With rev-vdW-DF2, we obtain for the band of the symmetric N-H stretch of NH2 bonded to Hf (one mode per cell) at the reacting site after the step O-HfI3* + NH3 → O-HfI2(NH2)* + HI (earlier: HfI4 binds at O-H and loses I as HI) on OH-terminated α-cristobalite SiO₂(101) with 4.9 single Si-OH groups per nm² (1.6 nm² cell) (remark: such values missed their lab check in r2SCAN+rVV10; the product may have lower forms) a harmonic normal-mode frequency of 3372 cm⁻¹.